Computed values

| Formula | Symmetry | Case | Method | Remark | Result |
|---|---|---|---|---|---|
| orthorhombic ZnGaAlO₄ (zinc gallium aluminum oxide) | Imma | (100) face, outermost layer a half layer of O, subsurface a half layer of Al, a half layer of O and ZnGaO₂, from the bulk band edges | HSE | - | E_vac − E_VBM 8.50 eV |
| orthorhombic Li₂Sm₂Ge₃ (lithium samarium germanide) | Cmcm | (001) face, outermost layer LiGe, subsurface Sm₂Ge | r²SCAN | - | isotropic surface stress f (tensile positive) 2.1 N/m |
| orthorhombic Ca₂SnO₄ (calcium tin oxide) | Imma | Ca-on-Sn antisite, in the growth that favours it most | r2SCAN with HSE06 band edges | further charges may be stable | defect formation energy ΔHD,q (q = -1, EF = EV) 3.84 eV; defect formation energy ΔHD,q (q = -2, EF = EV) 5.58 eV |
| TaI2Cl2 | Immm | interstitial H, in the growth that favours it most | r2SCAN+rVV10 with HSE06 band edges | - | defect formation energy ΔHD,q (q = +1, EF = EV) 0.61 eV; defect formation energy ΔHD,q (q = 0, EF = EV) 1.75 eV; defect formation energy ΔHD,q (q = -1, EF = EV) 3.85 eV |
| thortveitite-type Mg₂As₂O₇ | C2/m | (111) face, outermost layer O, subsurface O and Mg | r²SCAN | - | E_surf 0.86 J/m² |
| AgGaₓAl₁₋ₓO₂ (x = 0.1) | R-3m | configurationally random alloy | HSE | - | calculated energy gap including spin-orbit interaction 2.72 eV; calculated minimum of Ec(k) − Ev(k) over the k-points evaluated 4.16 eV; calculated band gap bowing parameter -0.09 eV |
| Yb₂Ru₂O₇ pyrochlore | - | (100) face, outermost layer a half layer of Yb₂Ru₂, subsurface O | r²SCAN | - | sphere-integrated magnetic moment of the topmost ytterbium atoms 0.62 μ_B; sphere-integrated magnetic moment of the topmost ruthenium atoms 0.36 μ_B |
| tetragonal Ti₂Pt₂AlSb (titanium platinum aluminum antimonide) | I-42d | (101) face, outermost layer TiSb, subsurface Pt, from the bulk band edges | r²SCAN | - | electron affinity χ 3.61 eV |
| monoclinic AgSnVO₅ (silver tin vanadium oxide) | C2/c | (100) face, outermost layer O, subsurface O and AgSnVO, from the bulk band edges | HSE | - | electron affinity χ 4.58 eV |
| cubic In₇AlSb₈ (indium aluminum antimonide) | F-43m | Al/In site exchange, charge: 0 | r2SCAN+rVV10 | - | total energy change on exchanging the positions of two nearby atoms -0.13 eV |
| tetragonal BaSe₃ (barium selenide) | P-42₁m | As dopant on a Se site, site 2c at 0 0.5 0.17 | DD-RSH-CAM | - | charge-state transition level (+/0) referenced to the VBM 0.65 eV; charge-state transition level (+/0) under the CBM 1.50 eV; charge-state transition level (0/-) referenced to the VBM 1.14 eV; charge-state transition level (0/-) under the CBM 1.01 eV |
| SrMg2S3 | P-3m1 | interstitial S | HSE | - | charge-state transition level (2+/+) referenced to the VBM 0.13 eV; charge-state transition level (2+/+) under the CBM 3.41 eV; charge-state transition level (+/0) referenced to the VBM 0.35 eV; charge-state transition level (+/0) under the CBM 3.19 eV |
| cubic intermetallic TaW₃ | Fm-3m | dilute Si impurity | r²SCAN | it replaces W | solution energy E_sol at solute saturation 1.87 eV; solute misfit volume -2.2 Å³ per solute atom |
| monoclinic HfO2 | P21/c | Sc on Hf's site next to interstitial Li | PBE0 | - | binding energy for Sc_Hf⁰ + Liᵢ⁺ ⇌ (Sc_Hf–Liᵢ)⁺ (positive if bound) 0.31 eV; binding energy for Sc_Hf⁻ + Liᵢ⁺ ⇌ (Sc_Hf–Liᵢ)⁰ (positive if bound) 0.55 eV |
| cubic intermetallic V₆MnGa | Pm-3 | (110) face, outermost layer a half layer of V, subsurface 2 V and MnGa | r²SCAN | - | isotropic surface stress f (tensile positive) 0.2 N/m |
| Ba2CaTe3 | P-3m1 | (10-10) surface, ending in Te (out of BaTe) over Ba (out of BaTe) and CaTe, from the bulk band edges | r2SCAN+rVV10 | - | electron affinity χ 4.05 eV |
| tetragonal Ag₄SiO₄ | P4₂/n | N dopant on an O site, in equilibrium with the phases into which the crystal would decompose | r2SCAN with HSE06 band edges | further charges may be stable | formation energy (EF = Eg/2) 4.50 eV |
| trigonal AlSiSe₃ | P-31m | F dopant on a Se site | r2SCAN+rVV10 with HSE06 band edges | further charges may be stable | zero-phonon line for hole capture in charge state -1 1.29 eV; Franck–Condon relaxation energy on hole trapping by the -1 charge state 0.56 eV; mean phonon energy Eph for capture of a hole by the -1 charge state 24 meV; Huang–Rhys factor (lower bound) for hole capture in the -1 charge state 23.5; classical activation barrier to radiationless hole capture at a centre of charge -1 0.24 eV; Eem (radiative h⁺ capture, initial charge -1) 0.73 eV |
| orthorhombic Ru₂Si (ruthenium silicide) | Pnma | (210) face, outermost layer Ru, subsurface Si, Ru and Ru | r²SCAN | - | isotropic surface stress f (tensile positive) 3.5 N/m |
| monoclinic InBr₂Cl | C2 | - | r2SCAN+rVV10 | - | energy above hull (E_hull) 3 meV atom⁻¹; cohesive energy of the solid 2.89 eV atom⁻¹; density ρ 4.37 g/cm^3 |
| La₃Ta₀.₅Sb₀.₅O₇ | Cmcm | configurationally random alloy | r²SCAN | - | V/N 15.0 Å3/atom |
| Pb2O3 | P21/c | self-trapped electron | r²SCAN | - | polaron binding energy 0.02 eV; depth of the level below the bottom of the conduction band 0.77 eV; structural distortion energy ΔE_dist 0.75 eV |
| triclinic C₈H₈BiCl₃N₄ | P-1 | - | r2SCAN+rVV10 | - | energy above hull (E_hull) 244 meV atom⁻¹; cohesive energy of the solid 4.60 eV atom⁻¹; density ρ 2.56 g/cm^3; SOC-corrected formation energy -0.163 eV atom⁻¹ |
| SrVO2(SeO3)F | Pbca | interstitial F | r2SCAN with HSE06 band edges | - | charge-state transition level (+/0) referenced to the VBM 2.35 eV; charge-state transition level (+/0) under the CBM 2.13 eV; charge-state transition level (0/-) referenced to the VBM 2.66 eV; charge-state transition level (0/-) under the CBM 1.82 eV |
| rhombohedral LaAlO₃ | R-3c | defect pair of a N dopant on an O site and a F dopant on an O site | r²SCAN | - | minimum computed energy of the pair at 3.57 Å relative to the pair at its shortest separation (total charge 0) 0.09 eV; minimum computed energy of the pair at 4.03 Å relative to the pair at its shortest separation (total charge 0) 0.11 eV; minimum computed energy of the pair at 4.56 Å relative to the pair at its shortest separation (total charge 0) 0.08 eV; minimum computed energy of the pair at 4.74 Å relative to the pair at its shortest separation (total charge 0) 0.08 eV; minimum computed energy of the pair at 4.93 Å relative to the pair at its shortest separation (total charge 0) 0.09 eV; minimum computed energy of the pair at 5.36 Å relative to the pair at its shortest separation (total charge 0) 0.07 eV |
| bixbyite In₂O₃ | - | defect pair of the H interstitial and a C dopant on an O site | HSE | the host may rearrange around C_O–H_i(+5); C_O–H_i(+5) may not be converged; the host may rearrange around C_O–H_i(+3) | charge-state transition level (5+/3+) referenced to the VBM 1.67 eV; charge-state transition level (5+/3+) under the CBM 0.93 eV |
| tetragonal In₂AlF₅ (indium aluminum fluoride) | I4mm | - | r2SCAN+rVV10 | - | energy above hull (E_hull) 152 meV atom⁻¹; cohesive energy of the solid 4.43 eV atom⁻¹; density ρ 3.92 g/cm^3 |
| hexagonal intermetallic LaPd₂In | P6₃/mmc | (10-10) face, outermost layer LaPd₂, subsurface LaPd₂ and, on the other side, outermost layer 2 In, subsurface LaPd₂ | r²SCAN | - | γ_avg 1.20 J/m²; isotropic part of the mean tensile surface stress 1.2 N/m |
| trigonal Ta₁₀Ga₆C (tantalum gallium carbide) | P-31m | (0001) face, outermost layer 2 Ta, subsurface Ta₃Ga₃ and, on the other side, outermost layer Ta₃Ga₃, subsurface Ta₂C | r²SCAN | - | γ_avg 2.46 J/m²; isotropic part of the mean tensile surface stress 3.1 N/m |
| rhombohedral TaSe (tantalum selenide) | R-3m | (0001) face, outermost layer Se, subsurface Ta | r2SCAN+rVV10 | - | cleavage energy 25.0 meV/Å²; isotropic surface stress f (tensile positive) 0.2 N/m |
| orthorhombic YSi₃N₅ | P2₁2₁2₁ | N vacancy defect, site 4a at 0.18 0.7 0.7 | DD-RSH-CAM | further charges may be stable | charge-state transition level (3+/+) referenced to the VBM 1.85 eV; charge-state transition level (3+/+) under the CBM 4.05 eV; charge-state transition level (+/-) referenced to the VBM 4.09 eV; charge-state transition level (+/-) under the CBM 1.81 eV; charge-state transition level (-/3-) referenced to the VBM 5.32 eV; charge-state transition level (-/3-) under the CBM 0.58 eV |
| Zn₂SiO₄ phase II | - | - | r²SCAN | - | NN Si–O separation 1.64 Å; NN Zn–O separation 1.96 Å |